DFT results

PBEsol+D3(BJ) gives La₄HF₃Cl₈ [Imm2] (remark: doubtful: it includes the strain energy of another functional's geometry) an energy of mixing from LaHCl2 and LaFCl2 in the P63/mmc structure of 2.996 meV/atom.